First-principles data

With LAK on r²SCAN geometries, we obtain for an O atom (bonded to 2 In, 1 Ga and 1 Zn; 3.41 Å from the defect) at interstitial H (charge +1; as a hydroxyl; nearest metals Zn at 2.4 Å, Ga at 2.5 Å, In at 2.8 Å, In at 2.9 Å and Zn at 2.9 Å) in InGaZnO4 in the amorphous phase (remark: such values missed their lab check; a learned potential made the glass; includes a lasting rearrangement of the glass) an electric quadrupole coupling constant C_Q of the O-17 nucleus of 1.87 MHz.